Sr<sub>3</sub>PaV<sub>2</sub>O<sub>9</sub> (strontium protactinium vanadium oxide) in P1 was studied in r2SCAN+U, where its net spin moment with SOC equals 3.00 μB per formula unit.